a-InGaO (In:Ga = 2:1), O atom (bonded to 2 In and 1 Ga at 1.85 to 2.18 Å), pristine, quenched model 5 by LAK on r2SCAN geometries (remark: such values missed their lab check; a learned potential made the glass) => oxygen-17 quadrupolar coupling C_Q 4.39 MHz
amorphous In-Ga-Zn oxide (In:Ga:Zn = 3:2:1), O atom (neighbours Ga at 1.93 Å (which has 4 O), Zn at 1.97 Å (4 O), Ga at 2.00 Å (4 O), In at 2.21 Å (5 O); 2.47 Å from the defect) at an O vacancy (charge +2; the missing O was bonded to 2 In, 1 Ga and 1 Zn; nearest metals Ga at 2.0 Å, In at 2.1 Å, Zn at 2.2 Å, In at 2.2 Å and In at 3.4 Å) by r2SCAN meta-GGA (remark: such values missed their lab check; a learned potential made the glass) => oxygen-17 quadrupolar coupling C_Q 1.82 MHz, quadrupole asymmetry parameter η 0.73
amorphous oxide with a metal composition of In:Ga:Zn = 2:3:1, O atom (neighbours Ga at 1.76 Å (which has 3 O), In at 2.06 Å (6 O), Zn at 2.17 Å (5 O); 3.11 Å from the defect) at an O vacancy (charge +2; the missing O was bonded to 2 In and 2 Ga; nearest metals Ga at 2.4 Å, In at 2.5 Å, Ga at 2.6 Å, In at 2.9 Å and In at 3.6 Å) by HSE06 on r2SCAN geometries (remark: such values missed their lab check; a learned potential made the glass) => oxygen-17 quadrupolar coupling C_Q 6.40 MHz, quadrupole asymmetry parameter η 0.64
amorphous oxide with a metal composition of In:Ga:Zn = 2:1:3, O atom (bonded to 2 In and 1 Zn; 2.67 Å from the defect) at an O vacancy holding one H (charge +1; as H on metal; the missing O was bonded to 3 In; nearest metals In at 2.1 Å, In at 2.2 Å, In at 2.6 Å, Ga at 2.7 Å and Ga at 3.2 Å) by r2SCAN meta-GGA (remark: such values missed their lab check; a learned potential made the glass) => oxygen-17 quadrupolar coupling C_Q 5.16 MHz, quadrupole asymmetry parameter η 0.41
a-InGaO (In:Ga = 1:2), O atom (bonded to 1 In and 2 Ga; 2.47 Å from the defect) at an O vacancy (charge +2; the missing O was bonded to 2 In and 2 Ga; nearest metals Ga at 2.3 Å, In at 2.4 Å, Ga at 2.4 Å, In at 2.4 Å and Ga at 3.3 Å) by HSE06 on r2SCAN geometries (remark: such values missed their lab check; a learned potential made the glass) => oxygen-17 quadrupolar coupling C_Q 5.65 MHz
amorphous In-Zn oxide (In:Zn = 1:2), O atom (bonded to 2 In and 2 Zn at 1.98 to 2.23 Å), defect-free, quenched sample 4 by LAK on r2SCAN geometries (remark: such values missed their lab check; a learned potential made the glass; the sign means little, as η is near 1) => oxygen-17 quadrupolar coupling C_Q 2.20 MHz
a-GaZnO (Ga:Zn = 2:1), O atom (bonded to 2 Ga and 2 Zn at 1.92 to 2.09 Å), pristine, quenched model 5 by r2SCAN with semicore states (remark: such values missed their lab check; a learned potential made the glass) => oxygen-17 quadrupolar coupling C_Q -2.54 MHz
amorphous oxide with a metal composition of In:Ga:Zn = 1:4:1, O atom (bonded to 3 Ga and 1 Zn; to 2 Ga and 1 Zn without the defect; 2.92 Å from the defect) at an O vacancy (charge +2; the missing O was bonded to 3 Ga; nearest metals Ga at 2.4 Å, Ga at 2.8 Å, Ga at 2.9 Å, Ga at 3.2 Å and Ga at 3.3 Å) by HSE06 on r2SCAN geometries (remark: such values missed their lab check; a learned potential made the glass; includes a lasting rearrangement of the glass; the sign means little, as η is near 1) => oxygen-17 quadrupolar coupling C_Q -2.68 MHz